Calculated properties

DD-PBE0 on HSE06 geometries predicts that a mercury substitutional in Ge (at the measured lattice, charge 0, spin 1, about C3v symmetry, nucleus: Ge with 3 Ge at 2.42 to 2.44 Å and 1 Hg at 2.57 Å, 2.57 Å from the atom with the most spin, mean of 3 alike) (remark: the ground state is unsure; probably depends on the cell's size; sensitive to the k-mesh; the isotropic part lacks core polarization) has an isotropic hyperfine coupling A_iso of the ⁷³Ge nucleus of -8.96 MHz and a ⁷³Ge axial hyperfine parameter b (defined by A∥ = a + 2b) of -3.86 MHz.
r2SCAN molecular dynamics predicts that one impact of a neutral 25 eV F atom on Si(100)-(2×1), with one Cl on each dimer atom (incident along the normal, aimed at a point 0.1 Å from the highest Si atom, on a line that passes 0.75 Å from Cl 1.9 Å above the top and 0.10 Å from Si at the top, slab at 0 K) (remark: one trajectory, not a mean) has a largest depth attained by F along the inward normal from the uppermost host atom (negative above it) of 0.59 Å, a minimum projectile–Cl distance along the trajectory of 1.18 Å, a minimum projectile–Si distance along the trajectory of 1.39 Å, a maximum recoil energy E_r,max of Si slab atoms of 2.72 eV and a maximum recoil energy E_r,max of Cl slab atoms of 10.18 eV.
HSE06 + one-dimensional multiphonon theory gives phosphorus on the silicon site paired with hydrogen in an interstitial position in low quartz (SiO2) (spin magnetic moments of 1 and 0 μB in charge states -1 and -2, respectively, metastable in charge state -1) (remark: one charge is never the lowest (negative U); the pair isn't bound at some charges; the repulsion is overstated; such values missed their lab check badly, and real capture can be far faster) a direct non-radiative multiphonon capture cross-section for electrons at 300 K, defect initially in charge state -1 of 2.7e-23 cm², a direct non-radiative multiphonon capture cross-section for electrons at 450 K, defect initially in charge state -1 of 2.8e-22 cm², a direct multiphonon electron capture coefficient at 300 K for the defect in charge state -1 of 4.5e-16 cm³/s and a local Arrhenius activation energy of the electron-capture cross-section σ_n at about 300 K, trap charge -1 before capture of 0.15 eV.
RPBE//rev-vdW-DF2 gives the reaction Ru(acac)2(CO)2* → Ru(acac)2(CO)* + CO* on Ru(0001) precovered with 5.0 CH3 per nm² (1.59 nm² cell, acac: acetylacetonate) (remark: the reactant is unbound in this method, so this means little) a transition-state energy relative to the adsorbed reactant of 0.26 eV.
HSE06 hybrid DFT predicts that In-site Al with added F close to the a-HfO2/a-In2O3 interface (0.3 Å from interface 1 on the amorphous In2O3 side) (remark: one site in one model; the passivant doesn't stay bonded at the defect; includes a wider rearrangement of the stack; its depth differs with its charge; not checked against measurements) has an E_b (positive if bound) vs. interstitial F 5.8 Å into amorphous In2O3, E_F at the valence band maximum of amorphous In2O3 of 1.29 eV.
r2SCAN meta-GGA predicts that potassium on the aluminum site in AlN (overall spin moment 0 μB when the defect charge is 0, 1 μB when it is -1) (remark: the spin is unsure; may be a broken-symmetry spin state; the carrier changes its orbital on the way; such barriers missed their lab check, and real ones can be far lower) has an E_b (Marcus), hole capture, q = -1 of 0.17 eV.
DFT (PBEsol) gives a single layer of NbOI2-type ZrOF2 (optimized from a polar starting geometry) (remark: not checked against measurements; it has no polar well) a VBM relative to the vacuum level above of -6.884 eV and an E_CBM − E_vac (top side) of -3.435 eV.
r2SCAN with semicore states gives an O atom (bonded to 1 In, 2 Ga and 1 Zn at 1.98 to 2.15 Å) in amorphous oxide with a metal composition of In:Ga:Zn = 3:2:1 (pristine structure from quench run 6) (remark: such values missed their lab check; a learned potential made the glass) an oxygen-17 quadrupolar coupling C_Q of 2.11 MHz.
HSE06 hybrid DFT gives magnesium on the hafnium site paired with tungsten on the hafnium site in HfZrO4 (Pc) (polar orthorhombic phase, Hf and Zr in alternate (001) planes, charge -2, spin 1, about C1 symmetry, nucleus: Zr with 7 O at 2.03 to 2.26 Å, 3.4 Å from the atom with the most spin) (remark: hardly checked against measurements for such a metal; the isotropic part is numerically unsure by about 3 MHz; the isotropic part lacks core polarization) an isotropic component of the ⁹¹Zr hyperfine tensor of -7.78 MHz.
one-shot HSE06 on r2SCAN+rVV10 orbitals and geometries gives a freestanding (001)-oriented tetragonal ZrO2 (P42/nmc) thin film with a thickness of 4 cation layers (orientation given for a 3.6 × 3.6 × 5.2 Å bulk cell, each surface carrying 2 adsorbed H2O per 26 Å²) (remark: not checked against measurements; it may have no barrier to the lower form; only metastable) a total energy referenced to the bulk monoclinic (P21/c) crystal and isolated H2O molecules at T = 0 K of 168.4 meV per cation.
B3LYP-D4/C-PCM with no outer waters gives aqueous [TiF2(OH)2(H2O)2]⁻ (distorted octahedral, doublet) a highest harmonic frequency of 3839 cm^-1.
r2SCAN ΔSCF gives a Si atom (bonded to 3 O at 1.63 to 1.66 Å and 1 Si at 2.51 Å; 1.4 Å from the defect's centre; 4.8 Å into the amorphous SiO2 from the electrode's outer plane) at an O vacancy (3.8 Å into the amorphous SiO2 from the electrode's outer plane) in a stack of Ru(0001)/a-SiO2/Ru(0001) MIM structure with 1.1 added oxygen atoms per nm² (remark: atoms' shifts narrowly missed their lab check; one small model of the interface; the oxide's binding energies are probably too high) a Si 2p core-electron binding energy (CEBE) from the Fermi level, with one-line calibration to experiment of 102.55 eV.
r2SCAN+rVV10 predicts that a C atom (in C8H12Pt; bonded to H and 2 C, and to Si of the surface) of reacted Pt(MeCp)Me3 (split into C9H15Pt (on N and Si) and H (on N)) on bare β-Si3N4(0001) (coverage 0.67 per nm²) (remark: the surface is metastable, as it has a lower form; other products may be lower) has a bonded C–H distance of 1.09 Å, a lower end of the C–C bond-length range of 1.52 Å, a largest bond length d(C–C) of 1.56 Å, a d(C–Si_surf) of 1.88 Å and a z − z(top heavy atom of the adsorbate-free surface) of 1.2 Å.
r2SCAN+rVV10 gives a freestanding (101)-oriented tetragonal Hf0.5Zr0.5O2 (P42/nmc) thin film with a thickness of 6 cation layers (indexed on a 3.6 × 3.6 × 5.2 Å cell, Hf/Zr in alternating planes, bare, 2 Lu_Hf + 1 V_O per 45 Å² cell, dopants in the middle layers) (remark: not checked against measurements; the doped film is only metastable) a mean Δ bond vector, doped vs undoped, cation layer 1 from the surface, symmetrized over both faces of 0.19 Å, a mean Δ bond vector, doped vs undoped, cation layer 2 from the surface, symmetrized over both faces of 0.27 Å and a mean Δ bond vector, doped vs undoped, cation layer 3 from the surface, symmetrized over both faces of 0.21 Å.
ωB97M-V/SMD//B3LYP-D4 predicts that the second intermediate formed when the Si–N bond of the silicon nitride cluster model SiF3–NHSiF3 is cleaved by acid hydrolysis with H3O⁺ in water (3 further explicit waters, etchant at 1 mol/L, associative path; at this point: adduct) has a Si-N Wiberg bond order (bond to the leaving group) of 0.72, a central Si atomic charge (IAO) of 1.99 e, an IAO partial charge of the leaving nitrogen atom of -1.23 e and a Wiberg bond index (WBI) for the new Si-O bond of 0.65.
DFT (PBEsol) predicts that Bi_5 cluster supported on a WS2 monolayer (most stable structure located, not reacted with the substrate) (remark: the same calculation in r2SCAN+rVV10 missed its lab check) has a binding energy per atom relative to isolated adatoms (positive = bound) of 2.11 eV, a detachment energy of one atom to an isolated adatom of 1.58 eV, a cohesive energy per atom of the adsorbed cluster, including its bonding to the surface, vs. free atoms (positive = bound) of 2.34 eV and a splitting energy into 3-atom + 2-atom adsorbed clusters of 2.52 eV.
HSE06 + transition-state theory with r2SCAN prefactors predicts that interstitial H in amorphous InGaZnO4 (cooling rate of 3 × 10¹² K/s) (sample #2, 168 atoms) (remark: a learned potential made the glass; the activation energy is too high, to judge by measurements) has a log₁₀ D_q (cm² s⁻¹), q = +1, at 100 °C of -18.2 and a log₁₀ D_q (cm² s⁻¹), q = +1, at 200 °C of -14.7.
HISS gives O interstitial in amorphous Ga-Zn-O (Ga:Zn = 5:1) (remark: a learned potential made the glass; not checked against measurements; it may sooner change its charge at most sites; a lower hop is often missed) a standard deviation over sites of the lowest single-hop barrier (charge 0, the O-O bond passes to another pair of O) of 0.30 eV.
PBE0-D3(BJ)/SMD//B3LYP-D4 predicts that the aqueous cleavage of the Sc-N bond of ScCl2(H2O)-NHSc(OH)2(H2O) (a cluster model of ScN) by water (3 further explicit waters, in pure water, hydrolysis) (remark: this method missed its lab check; includes the metal's uptake of water; the metal may hold too few waters; forms with a further bridge, which can be much lower, were left out) has a G(reactant complex) − G(separated reactants) at 25 °C of -80.8 kJ mol⁻¹, a ΔG_TS (relative to separated reactants, Sc-N breaking, H transfer, T = 25 °C) of -22.2 kJ mol⁻¹ and a free energy of the product complex with respect to the isolated reactants at 25 °C of -137.5 kJ mol⁻¹.
DFT-LDA gives layered hexagonal (held flat) AlN with Zn on 4.17% of the cation sites and Ge on 4.17% of the cation sites (stress-free, one quasi-random Al44Zn2Ge2N48 cell) (remark: not checked against measurements) an energy referenced to the wurtzite polymorph of 217.9 meV per formula unit.
HSE06 hybrid DFT gives an N vacancy with added F near the interface of Si3N4 on the polar faces of GaN (1.2 Å into the amorphous Si3N4 from interface 1, the Ga face, (0001), of GaN against Si3N4) (remark: one site in one model; this method missed its lab check) an isotropic hyperfine coupling constant A_iso of the 29Si nucleus with the most spin density, charge state +1 of -615.1 MHz.
r2SCAN-D4/SMD//B3LYP-D4 gives the acid-hydrolytic rupture of the Si–N linkage of Si(NH2)2(OH)-NHSiH3 (a molecular model of silicon nitride) by H3O⁺ in aqueous media (associative pathway, 2 additional explicit waters, etchant concentration 1 mol/L) (remark: this method missed its lab check; the change with temperature is unreliable; probably overstates the barrier, as another protonated group would leave first; ωB97M-V's Si-N barriers are far below those from measured etch rates) a log10 of the reaction rate per bond in 1/s from the Eyring equation at 80 °C with 1 M etchant of 5.7 and a log10 of the reaction rate per bond in 1/s from the Eyring equation at 160 °C with 1 M etchant of 6.7.
r2SCAN+rVV10 on rev-vdW-DF2 geometries predicts that an ordered monolayer of the alkyne C12H5F17 (R-C≡CH → RCC* + ½ H2, R = 1H,1H,2H,2H-perfluorodecyl) on unmodified tantalum (110) (3.72 molecules per square nanometre, with 2 in the computational cell) (remark: this kind of calculation missed its lab check; such changes were mostly too negative) has a work function shift relative to the uncoated surface of 0.72 eV.
r2SCAN with semicore states predicts that a Ga atom (bonded to 5 O at 1.86 to 1.98 Å) in amorphous oxide with a metal composition of In:Ga:Zn = 4:1:1 (pristine structure from quench run 7) (remark: such values missed their lab check; a learned potential made the glass) has a ⁷¹Ga quadrupolar coupling constant C_Q of 12.2 MHz.
CCSD(T)//ωB97X-D3(BJ) gives the gas-phase ion-pair formation e⁻ + MnCp(OH) → Mn(OH)⁺ + Cp⁻ + e⁻ (remark: not checked against measurements) a thermochemical reaction threshold ΔE(0 K) of 9.11 eV.
r2SCAN meta-GGA gives an In atom (with a share of the trapped electrons; neighbours O at 2.11, 2.19 and 2.24 Å; nearest metal Ga at 2.62 Å; 1.77 Å from the defect) at an O vacancy holding one H (charge -1; as H on metal; the missing O was bonded to 2 In and 1 Ga; nearest metals Ga at 1.5 Å, In at 1.8 Å, In at 2.3 Å, Ga at 3.0 Å and Ga at 3.3 Å) in non-crystalline In-Ga oxide of metal composition In:Ga = 1:1 (remark: such values missed their lab check, which had only other elements; a learned potential made the glass; it may ionize in a larger cell; metals trap two of the electrons, and in HSE06 such forms are almost never as stable as charge +1) a ¹¹⁵In quadrupolar coupling constant C_Q of -323 MHz and a η_Q of 0.41.
rev-vdW-DF2 on r2SCAN+rVV10 geometries gives the reaction S-S + H2 → S-H + H-S of one molecule with one S-S bond in a-GeS2 (at the bond with the lowest TS energy found) (remark: barely checked against measurements; a learned potential made the glass; probably about 0.2 eV too low, to judge by coupled cluster on molecules) an activation barrier ΔE‡ referenced to the molecule's most stable precursor state at the bond of 1.99 eV.
HSE06 hybrid DFT gives zirconium on the gallium site in CuAu-I ordered InGaAs2 (P-4m2) (ordered alloy, ground-state structure in each charge state) (remark: not checked against measurements) a lowest principal value of the force dipole tensor at defect charge q = +1, Fermi level at the top of the valence band (positive when it dilates the crystal) of 2.7 eV, an intermediate principal double-force moment of the defect (elastic dipole, positive = expansive), charge +1, Fermi level at the top of the valence band of 7.0 eV and a maximum eigenvalue of the elastic dipole tensor P_ij for q = +1 and E_F = E_VBM (positive = expansive) of 7.0 eV.
PBE0-D3(BJ) on r2SCAN+rVV10 geometries predicts that the reaction La-O + NH3 → La-NH2 + H-O of one molecule with one La-O bond in a-La2Hf2O7 (one selected 2.41 Å bond with a low TS and a low product, the attacked La bonded to 6 O, the leaving O bonded to 1 Hf and 2 La at 86° and 117° to the bond) (remark: the same calculation in r2SCAN+rVV10 missed its lab check on reaction energies; a learned potential made the glass; other bonds change too; the search is unsure in glasses with a metal; the energy may include a settling of the glass) has an overall reaction energy from the free gas molecule and guest-free glass to the product (negative if downhill) of -0.28 eV.
LAK on r2SCAN geometries predicts that an O vacancy holding one H (charge 0; as H on metal; the missing O was bonded to 2 Ga and 2 Zn; nearest metals Zn at 1.8 Å, Ga at 2.1 Å, Zn at 2.6 Å, Ga at 2.8 Å and Zn at 3.1 Å) in amorphous Ga-Zn oxide (Ga:Zn = 1:1) (remark: not checked against measurements; a learned potential made the glass; it may ionize in a larger cell; this form is never the stable one in HSE06) has a square root of the second central moment of the full EPR spectrum due to In, Ga and H hyperfine interactions of 107.0 mT, a standard deviation σ of the entire In, Ga and H hyperfine pattern in ESR after removing the nucleus with the largest contribution of 5.7 mT and a PR_spin (fraction of cell, ≈160 atoms) of 0.040.
r2SCAN meta-GGA gives F at a Σ = 13 (431)[-111] symmetric tilt GB in face-centred cubic Cu (solute at its minimum-energy site, area per solute 0.98 nm²) a solute-to-nearest-Cu distance for the F solute of 2.06 Å, a net atomic charge of the F solute (Bader) of -0.78 e and a Voronoi cell volume of the F solute of 11.8 Å3.
DFT (PBEsol) predicts that polar orthorhombic (Pca21) HfO2 with Eu on 18.8% of the cation sites and compensating vacancies on 4.69% of the O sites (stress-free, one quasi-random Hf26Eu6O61 cell, single domain, axis 1 the long one and 3 along the polarization as counted from fluorite) (remark: not checked against measurements; the polar phase is strongly distorted; a more distorted form of the stress-free polar phase is lower) has a C44 of 66 GPa, a C55 of 60 GPa and a C66 of 70 GPa.